DFT results

Compound	System	Functional	Remark	Result
O2* → 2 O* on Cp-precovered Ir(111) (1.2 Cp/nm²)	slab cell with a surface area of 1.61 nm²	optB88-vdW//rev-vdW-DF2	the same calculation in rev-vdW-DF2 missed its lab check on clean surfaces' barriers; any barrier to entering the layer is left out	energy of the transition state relative to the gas-phase reactant -1.57 eV
reaction Rh(MeCp)(chd)* → Rh(cyclo[C(CH2)CHCHCHCH])(chd)* + H* on Rh(211) precovered with 7.9 O per nm²	1.78 nm² cell, chd: 1,3-cyclohexadiene	optB88-vdW//rev-vdW-DF2	the same calculation in rev-vdW-DF2 missed its lab check on clean surfaces' barriers; the layer rearranges into a higher form than its reference, and a lower one may exist	energy of the transition state relative to the gas-phase reactant -0.72 eV
reaction RuCp2* → Ru(Cp)* + (Cp)* on Ru(0001) precovered with 10.1 H per nm²	slab cell with a surface area of 1.59 nm²	r2SCAN+rVV10//rev-vdW-DF2	the same calculation in rev-vdW-DF2 missed its lab check on clean surfaces' barriers; the search may have missed a lower arrangement of the layer; DFT didn't follow the whole path	energy of the transition state relative to the gas-phase reactant 0.24 eV
surface reaction MoCl4_ads → MoCl3_ads + Cl_ads on Mo(321) with 5.4 × 10¹⁴ cm⁻² of preadsorbed Al	slab cell with a surface area of 1.11 nm²	rev-vdW-DF2	this method missed its lab check on clean surfaces' barriers	energy of the transition state relative to the gas-phase reactant -4.52 eV; energy of the transition state less that on the clean surface, both relative to the gas 1.38 eV